HfZrO3Te, sheet, +1% uniaxial strain along a shortest lattice vector; HSE06@PBE (remark: doubtful); IP 5.1 eV
InSbSeTe2, sheet, on the lattice of BiSbSeTe2; rSCAN (remark: doubtful); IP 5.1 eV
MoO<sub>2</sub>, two-dimensional crystal; DFT-HSE06; IP 7.3 eV
CdI<sub>2</sub>, two-dimensional crystal, in-plane ε<sub>xx</sub> = ε<sub>yy</sub> = +3%; DFT-PBEsol; IP 6.5 eV
GeSc<sub>2</sub>Se<sub>4</sub>, two-dimensional crystal, in-plane ε<sub>xx</sub> = ε<sub>yy</sub> = -1.5%; rev-vdW-DF2 (remark: doubtful); IP 5.3 eV
ordered GaSe<sub>0.5</sub>S<sub>0.5</sub>, two-dimensional crystal, in-plane ε<sub>xx</sub> = ε<sub>yy</sub> = +1%; DFT-PBEsol (remark: doubtful); IP 6.2 eV
GaTe, sheet, +0.8% biaxial strain in its plane; DFT (LDA); IP 5.4 eV
Sb<sub>2</sub>SeTe<sub>2</sub>, two-dimensional crystal, in-plane ε<sub>xx</sub> = ε<sub>yy</sub> = +1.6%; DFT (LDA) (remark: doubtful); IP 5.2 eV
WMoTe4, sheet; DFT-PBE; IP 4.8 eV
ScAsSe<sub>2</sub>Te, two-dimensional crystal; DFT-PBE (remark: doubtful); IP 4.6 eV
WSSe, sheet, -1% biaxial strain in its plane; DFT-PBEsol (remark: doubtful); IP 5.8 eV
LaYGeI2, sheet, -0.75% biaxial strain in its plane; DFT-PBE (remark: doubtful); IP 4.8 eV
GeBiSbTe₄, two-dimensional (2D) nanosheet, in-plane strain: +2%, biaxial; PBE0@PBE (remark: doubtful); IP 5.3 eV
SnZnS2, sheet; DFT-PBEsol (remark: doubtful); IP 6.5 eV
GeBrI, two-dimensional crystal; DFT-PBEsol (remark: doubtful); IP 6.3 eV
CdAs<sub>2</sub>SnS<sub>6</sub>, two-dimensional crystal, lattice fixed to that of CdP<sub>2</sub>SnS<sub>6</sub>; DFT-r2SCAN; IP 5.7 eV
GeCrTe3, sheet, +2% biaxial strain in its plane; DFT-r2SCAN; IP 5.5 eV
MgSnO<sub>2</sub>, two-dimensional crystal; DFT-r2SCAN (remark: doubtful); IP 3.7 eV
ordered InTe<sub>0.5</sub>Se<sub>0.5</sub>, two-dimensional crystal; SCAN (remark: doubtful); IP 5.8 eV
BO<sub>2</sub>N, two-dimensional crystal; DFT (LDA) (remark: doubtful); IP 7.8 eV
MnI<sub>2</sub>, two-dimensional crystal, -1% uniaxial strain along the shortest lattice vector; DFT-PBE; IP 5.2 eV
Ge<sub>5</sub>SiP<sub>6</sub>, two-dimensional crystal, in-plane ε<sub>xx</sub> = ε<sub>yy</sub> = +1.2%; DFT-PBE; IP 5.9 eV
BiSb<sub>3</sub>Te<sub>6</sub>, two-dimensional crystal, in-plane ε<sub>xx</sub> = ε<sub>yy</sub> = +1%; HSE06@PBE (remark: doubtful: the k-points may have missed a band edge, or a crossing of bands); IP 5.3 eV
Bi2Sb2Te3Se3, sheet, -1.6% biaxial strain in its plane; DFT-PBEsol; IP 5.2 eV
ordered In<sub>0.5</sub>Ga<sub>0.5</sub>S, two-dimensional crystal, lattice fixed to that of InGaSe<sub>2</sub>; MS2 (remark: doubtful); IP 6.4 eV
Bi<sub>2</sub>Se<sub>2</sub>Te, two-dimensional crystal, in-plane ε<sub>xx</sub> = ε<sub>yy</sub> = -1.5%; DFT-PBE; IP 5.9 eV
Pb2SSe, sheet, +4% uniaxial strain along a shortest lattice vector, other dimensions held; HSEsol (remark: doubtful); IP 4.9 eV
MoS<sub>2</sub>, two-dimensional crystal; DFT-PBE; IP 6.0 eV
SnSb<sub>2</sub>Te<sub>4</sub>, two-dimensional crystal, in-plane ε<sub>xx</sub> = ε<sub>yy</sub> = -1.2%; DFT-HSE06; IP 4.9 eV
MoSSe, two-dimensional crystal; HSE06@PBE (remark: doubtful); IP 6.2 eV
HfSSe, two-dimensional crystal; DFT-PBE; IP 5.7 eV
AlBSb2, sheet; DFT (LDA); IP 4.9 eV